First-principles data

1. Na2SrPb (space group P63/mmc, No. 194): r2SCAN+rVV10 net magnetic moment 0.00 μB/atom
2. SrLaO2 (space group P4/nmm, No. 129): r2SCAN net magnetic moment 0.00 μB/atom
3. TaWC (space group P3m1, No. 156): r2SCAN net magnetic moment 0.00 μB/atom
4. BaSiN2 (space group Cmce, No. 64): LDA net magnetic moment 0.00 μB/atom
5. YScB4 (space group Pmmm): r2SCAN net magnetic moment 0.00 μB/atom
6. Zr3InN (space group Pm-3m, No. 221): PBEsol net magnetic moment 0.00 μB/atom
7. RbCrSnSe4 (space group Pm, No. 6): r2SCAN+rVV10 net magnetic moment 0.00 μB/atom
8. ordered Cs0.5K0.5SnF3 (space group R3, No. 146): r2SCAN+rVV10 net magnetic moment 0.00 μB/atom
9. WCoP (space group Pnma, No. 62): r2SCAN net magnetic moment 0.00 μB/atom
10. K2Na2ZnSb2 (space group R-3m): r2SCAN+rVV10 net magnetic moment 0.00 μB/atom
11. Zn2Se4O9 (space group C2, No. 5): r2SCAN+rVV10 net magnetic moment 0.00 μB/atom
12. SrPd2Tl3 (space group P6/mmm, No. 191): r2SCAN net magnetic moment 0.00 μB/atom